{"formula": "Sb solute occupying a host-atom site in the Σ5 (310)/[001] symmetric tilt GB of fcc Cu", "case": "one Sb atom per 0.20 nm² of boundary, pulled along its normal at 0 K with the lateral lattice held, 40-site bicrystal 3.6 Å across at its narrowest with boundaries 12 Å apart", "xc": "r2SCAN", "remark": "not checked against measurements", "change in the ideal tensile strength from the clean boundary's [%]": -26.2}
{"formula": "Σ = 9 (114) symmetric tilt boundary about [11̄0] in bcc tungsten decorated with interstitial phosphorus", "case": "one P atom per 0.21 nm² of boundary, pulled along its normal at 0 K with the lateral lattice held, 34-site bicrystal 4.5 Å across at its narrowest with boundaries 13 Å apart", "xc": "PBEsol", "remark": "not checked against measurements", "change in the ideal tensile strength from the clean boundary's [%]": -16.5}
{"formula": "interstitial H at the Σ5 (310)[001] symmetric tilt grain boundary in bcc Mo", "case": "one H atom per 0.31 nm² of boundary, pulled along its normal at 0 K with the lateral lattice held, 52-site bicrystal 5.2 Å across at its narrowest with boundaries 13 Å apart", "xc": "RPBE", "remark": "not checked against measurements; too small to tell from the scatter between runs", "change in the ideal tensile strength from the clean boundary's [%]": -5.4}
{"formula": "Bi solute occupying a host-atom site in the Σ5 (210)/[001] symmetric tilt GB of fcc Al", "case": "one Bi atom per 0.18 nm² of boundary, pulled along its normal at 0 K with the lateral lattice held, 32-site bicrystal 4.0 Å across at its narrowest with boundaries 15 Å apart", "xc": "r2SCAN", "remark": "not checked against measurements", "change in the ideal tensile strength from the clean boundary's [%]": -59.9}